Simulation summary

## alpha-quartz SiO2 [P3221], vacancy of Si next to interstitial H, charge -2, spin 1/2, about C1 symmetry, nucleus: Si with 4 O at 1.60 to 1.68 Å, 3.86 Å from the atom with the most spin
HSE06 hybrid DFT results
net spin within the atom's Voronoi cell: 0.001 electrons
integrated p spin density inside the atomic PAW sphere: 0.001 electrons
d contribution to the site's PAW-sphere spin magnetisation: 0.001 electrons